Computed values

Zr on W's site beside O on Se's site in free-standing monolayer 2H-WSe2 by HSE => favoured charge state q for EF in the middle of the gap -1 e, q_max (stable charge states) 0.00 e, q_min (stable charge states) -2 e
single S-for-W substitution in a freestanding 2H-WS2 monolayer strained in plane to εxx = εyy = +2% by r2SCAN+rVV10 => favoured charge state q for EF in the middle of the gap 0.00 e
vanadium on S's site in free-standing monolayer 2H-MoS2 by dielectric-dependent range-separated hybrid r2SCAN => favoured charge state q for EF in the middle of the gap 0.00 e, q_max (stable charge states) 1 e, q_min (stable charge states) -1 e
SH_Se defect in free-standing single-layer 2H-MoSe2 by HSE => favoured charge state q for EF in the middle of the gap 1 e, q_max (stable charge states) 1 e, q_min (stable charge states) 0.00 e